Calculated properties

Task: estimate the r2SCAN+rVV10 result for a top Hf atom (originally bonded to 6 F) carrying 4 C2H5 (the surface has 4 F fewer) on HfF4(-111) (1.78 nm² cell).
Answer: Hf Bader charge 2.37 e, total ligand charge from Bader analysis -1.95 e, displacement of the Hf atom toward the vacuum 0.45 Å, shortest Hf–surface bond length 2.28 Å and number of surface bonds retained by the Hf atom 3